Formula, Space group, Case, Theory, Density of states within about 0.4 eV of the Fermi energy [states/eV per atom]
D88 Ti₅Si₃, -, "W(Ti) (8-fold site), on 1 of 20 sublattice sites", r²SCAN-L, 0.709
rhombohedral TiNi₃Si₈, #166, "Co(Ni) (site 2 of 2), on 1 of 12 sublattice sites", PBEsol, 0.373